First-principles data

| Formula | Space group | Case | Method | Result |
|---|---|---|---|---|
| RbMg4P2Bi | R-3m | - | r2SCAN meta-GGA | crystallographic density D<sub>x</sub> 3.485 g/cm^3; average nearest-neighbor distance 2.701 Å; a-axis length 4.462 Å; c-axis length 37.60 Å; average distance from the Mg site to the atoms in its nearest-neighbour shell 2.578 Å |
| Mn3ZnC | Pm-3m | +2.4% biaxial strain in the (110) plane | r2SCAN meta-GGA | crystallographic density D<sub>x</sub> 6.213 g/cm^3; average nearest-neighbor distance 2.159 Å; minimum first-shell distance around C 1.997 Å; maximum first-shell C–neighbour separation r<sub>max</sub> 2.031 Å; out-of-plane strain normal to (110) -1.084 % |
| Mg<sub>2</sub>Pb<sub>2</sub>SSe<sub>3</sub> | P3m1 | - | HSE06 hybrid DFT | crystallographic density D<sub>x</sub> 4.819 g/cm^3; average nearest-neighbor distance 2.634 Å; a-axis length 4.292 Å; c-axis length 15.81 Å; average of the 4 shortest interatomic distances from the Pb site 2.924 Å |
| V<sub>2</sub>PtSi<sub>2</sub> | Immm | - | r2SCAN meta-GGA | crystallographic density D<sub>x</sub> 8.539 g/cm^3; average nearest-neighbor distance 2.416 Å; a-axis length 3.764 Å; b-axis length 5.106 Å; c-axis length 7.147 Å; average of the 4 shortest interatomic distances from the Pt site 2.355 Å |
| HfNbAs | P4/nmm | - | r2SCAN meta-GGA | crystallographic density D<sub>x</sub> 10.66 g/cm^3; average nearest-neighbor distance 2.710 Å; a-axis length 3.829 Å; c-axis length 7.360 Å; average of the 5 shortest interatomic distances from the Hf site 2.765 Å |
| NaSrTlCl6 | P312 | - | r2SCAN meta-GGA | crystallographic density D<sub>x</sub> 3.335 g/cm^3; average nearest-neighbor distance 2.680 Å; a-axis length 7.025 Å; c-axis length 6.148 Å; average of the 6 shortest interatomic distances from the Na site 2.892 Å |
| Li<sub>3</sub>HF<sub>2</sub> | C2/c | - | DFT (PBEsol) | crystallographic density D<sub>x</sub> 2.061 g/cm^3; average nearest-neighbor distance 1.993 Å; a-axis length 4.911 Å; b-axis length 8.498 Å; c-axis length 4.900 Å; β angle of the conventional unit cell 109.5 deg |
| LaGa<sub>2</sub>Cu<sub>3</sub>O<sub>6</sub> | C2/m | - | HSE06 hybrid DFT | crystallographic density D<sub>x</sub> 6.013 g/cm^3; average nearest-neighbor distance 1.918 Å; a-axis length 5.589 Å; b-axis length 9.682 Å; c-axis length 6.050 Å; β angle of the conventional unit cell 107.6 deg |